Calculated properties

[r²SCAN+rVV10] K3Nd(C2O4)3·3H2O (P-1): bulk/shear modulus ratio = 2.46, compressional wave velocity = 4.26 km s⁻¹, S-wave velocity V_S = 2.19 km s⁻¹, average elastic wave velocity v_m = 2.45 km s⁻¹, T_D = 319 K, minimum lattice thermal conductivity = 0.92 W/mK
[r²SCAN] Y2NiZn (Amm2): V_zz at the Ni nucleus = -3.78 ×10²¹ V/m², electric field gradient asymmetry η at the nickel nucleus = 0.54, size of the Ni NMR quadrupolar coupling C_Q = 14.8 MHz, max. NQR freq. (Ni) = 7.76 MHz, V_zz at the Zn nucleus = 4.89 ×10²¹ V/m², electric field gradient asymmetry η at the zinc nucleus = 0.94
[r²SCAN] Zr₂TiPd (P4/mmm): average Bader charge of Zr = 0.69 e, average Bader charge of Ti = 0.23 e, average Bader charge of Pd = -1.61 e
[r²SCAN] YIrIn₄Ga (P4/mmm): V_zz at the Ga nucleus = 3.91 ×10²¹ V/m², electric field gradient asymmetry η at the gallium nucleus = 0.00, size of the Ga NMR quadrupolar coupling C_Q = 16.2 MHz, max. NQR freq. (Ga) = 8.08 MHz
[r²SCAN+rVV10] InSnBi₂ (P4/mmm): partial DOS of In 5s states at E_F per eV and In atom = 0.14, partial DOS of In 5p states at E_F per eV and In atom = 0.22, partial DOS of Sn 5s states at E_F per eV and Sn atom = 0.080, partial DOS of Sn 5p states at E_F per eV and Sn atom = 0.45, partial DOS of Bi 6s states at E_F per eV and Bi atom = 0.028, partial DOS of Bi 6p states at E_F per eV and Bi atom = 0.58
[r²SCAN+rVV10 shifted to the HSE06 gap] Rb₂TiBr₄F₂ (I4/mmm): n_∞ = 1.83, optical dielectric constant = 3.36, real refractive index (589 nm) = 1.92, long-wavelength refractive-index anisotropy = 0.202, Δn(589 nm) = 0.295, photon energy at which the direct absorption coefficient reaches 1 μm⁻¹ = 2.98 eV
[r²SCAN+rVV10] LaSnTe3 (C2/m): V_zz at the La nucleus = -3.68 ×10²¹ V/m², electric field gradient asymmetry η at the lanthanum nucleus = 0.90, size of the La NMR quadrupolar coupling C_Q = 18.3 MHz, max. NQR freq. (La) = 3.59 MHz, V_zz at the Sn nucleus = -14.2 ×10²¹ V/m², electric field gradient asymmetry η at the tin nucleus = 0.07
[r²SCAN+rVV10 shifted to the HSE06 gap] PbAm₃I₈ (P3m1): refractive index for 589 nm light polarised normal to the c axis = 2.35, RI at 589 nm (along c) = 2.30
[r²SCAN+rVV10] BaLuAgSe₃ (Cmcm): m*_h,a = 0.35 m0, hole effective mass along c = 0.90 m0, m*_h,b = 1.2 m0
[r²SCAN] Cu₄Sn₇S₁₆ (R3m): occupied S 3p band centre relative to the VBM = -3.76 eV
[r²SCAN+U shifted to the HSE06 gap] K₅UBr₈ (I-4): photon energy at which the direct absorption coefficient reaches 1 μm⁻¹ = 3.67 eV, calculated blueshift of the absorption onset from the bandgap = 0.16 eV, photon energy at which the direct absorption coefficient reaches 10 μm⁻¹ = 6.08 eV, optical absorption coefficient for vertical transitions at a wavelength of 589 nm = 0.00 per μm, ideal solar cell efficiency for a 0.5 μm thick absorber with direct absorption only = 0.6 %
[r²SCAN] Ca₃Rh₄Ge₄ (Immm): width of the hyperbolic frequency range = 0.00 eV, average interband ε₂ between 800 and 2500 nm = 32
[r²SCAN+U+rVV10] LiTl₂VCl₆ (C2/m): m_e* (DOS) = 8.0 m0, N_C (300 K) = 5.6e+20 cm⁻³, spacing of the two lowest conduction bands in the spin channel of the CBM = 1.17 eV, m_h* = 5.4 m0, hole density-of-states effective mass = 8.7 m0, valence-band effective DOS at 300 K = 6.4e+20 cm⁻³
[r²SCAN+U] CsCoAcF₆ (Imma): nearest-neighbour bond length d(Co–F) = 2.02 Å, nearest-neighbour bond length d(Ac–F) = 2.45 Å, nearest-neighbour bond length d(Cs–F) = 3.05 Å
[r²SCAN+rVV10] CsRbNa2Cl4 (P2/m): atomic volume = 29.0 A^3/atom
[r²SCAN] NiPdCu₂ (Pmmn): N(E_F) = 0.56 per eV per atom